DFT results

In2Fe3 (R-3m, #166) was studied in DFT (PBEsol), where its formation energy per atom equals 0.1 eV per atom. AgZrPO5 (C2/c) was studied in DFT (PBEsol), where its formation energy per atom equals -2.4 eV per atom. Pb2BaTe3 (P-3m1, #164) was studied in DFT-LDA, where its formation energy per atom equals -0.8 eV per atom. Within DFT (PBEsol), CsGeH (P2_1/m, #11) is found to have a formation energy per atom of -0.2 eV per atom. Within RPA@r2SCAN, CuK2 (P6/mmm, #191) is found to have a formation energy per atom of 0.5 eV per atom. Within PET-OMat-S (machine-learned potential), Al8Ru2Ni3Rh3 (P4/mmm, #123) (P4/mmm ordering, 50% unlike pairs) is found to have a formation energy per atom of -0.8 eV per atom. Within PET-OMAD-S (machine-learned potential), AlIn5P4Sb2 (Pm, #6) is found to have a formation energy per atom of -0.2 eV per atom. PtYP (P-6m2, #187) was studied in RPA@r2SCAN, where its formation energy per atom equals -1.4 eV per atom.